gallium nitride (GaN), gallium-site manganese paired with a nitrogen vacancy defect (Mn_Ga–Vac_N), charge +2, spin 3/2, about Cs symmetry, nucleus: Ga with 3 N at 1.89 to 1.90 Å, 3.48 Å from the atom with the most spin, mean of 2 alike; r2SCAN on HSE06 geometries (remark: may be spin-contaminated); ⁶⁹Ga nuclear quadrupole coupling eQV_zz/h 79.7 MHz; Voronoi atomic spin population ρ -0.134 electrons